[GGA-PBEsol] Li5SbO5 (space group C2/m), in the unit cell of Li5BiO5 (remark: doubtful): hole mass (harmonic mean over directions) = 2.601 m_e